DFT results

compound  space group  theory  VB1–VB2 splitting [eV]
Na3LaNd2Se6  C2/m  r2SCAN+rVV10  0.00
La₃SbO₄Cl₄  Pmm2, #25  r²SCAN  0.73
Ba₈ZrTi₇O₂₄  I4mm, #107  r²SCAN  0.03
C17H17ClN2O2  Pc  r2SCAN+rVV10  0.00
PdGeS3  C2/m  r2SCAN+rVV10  0.11
Ba₂AsI  R3̄m, #166  r2SCAN+rVV10  0.00
C₃H₅NO₃  P2₁/c, #14  r2SCAN+rVV10  0.00
CaHfO₃  P4/mbm, #127  r²SCAN  0.00
Ba₂CaGa₂As₄  C2/m, #12  r2SCAN+rVV10  0.23
InRhF₆  R3̄, #148  r²SCAN  0.00
PdSe₂O₅  C2/c, #15  r2SCAN+rVV10  0.27
ZnPdBr6  C2/m  r2SCAN+rVV10  0.10